Computed values

Formula & Symmetry & Case & Method & Result \\
\hline
LiZnCl$_{3}$ & Cmc2$_{1}$ & - & HSE06 hybrid DFT & computed layer band gap 6.27 eV \\
lead monosulfide & Cmcm & - & HSE06 hybrid DFT & computed layer band gap 2.36 eV \\
In$_{2}$VTe$_{4}$ & P-3m1 & - & r2SCAN+rVV10 & computed layer band gap 0.70 eV; computed layer least direct gap within one spin 1.09 eV; computed layer band gap with spin-orbit coupling 0.70 eV \\
InHfF5 & Immm & - & HSE06 hybrid DFT & computed layer band gap 5.26 eV \\
ZnMn2O8 & P-3 & - & HSE06 hybrid DFT & computed layer band gap 2.93 eV \\
C$_{26}$H$_{22}$Bi$_{2}$Br$_{6}$S$_{4}$ & P-1 & - & HSE06 hybrid DFT & computed layer band gap 2.65 eV \\
C$_{14}$H$_{16}$N$_{2}$O$_{6}$Zn & P2$_{1}$/c & - & HSE06 hybrid DFT & computed layer band gap 4.85 eV \\
Bi$_{4}$(P$_{2}$S$_{6}$)$_{3}$ & P2$_{1}$/c & - & HSE06 hybrid DFT & computed layer band gap 2.83 eV \\
Ra(AsF6)2 & P1 & - & HSE06 hybrid DFT & computed layer band gap 8.20 eV \\
zirconium disulphide & R-3m & - & HSE06 hybrid DFT & computed layer band gap 2.02 eV \\
Ag$_{2}$TeCl$_{6}$ & R-3 & - & HSE06 hybrid DFT & computed layer band gap 3.75 eV \\
phosphorus(III) oxide & P2$_{1}$ & layer: kind 1 of 2 & HSE06 hybrid DFT & computed layer band gap 5.37 eV \\
FeBrCl & Cmc2$_{1}$ & - & HSE06 hybrid DFT & computed layer band gap 3.06 eV \\
ZrSnF$_{6}$ & Cmme & - & HSE06 hybrid DFT & computed layer band gap 6.14 eV \\
NaAg2IrBr8 & P-1 & - & r2SCAN+rVV10 & computed layer band gap 0.27 eV; computed layer least direct gap 0.34 eV; computed layer band gap with spin-orbit coupling 0.21 eV \\
SbP$_{5}$ & Cm & - & r2SCAN+rVV10 & computed layer band gap 1.50 eV; computed layer band gap with spin-orbit coupling 1.46 eV \\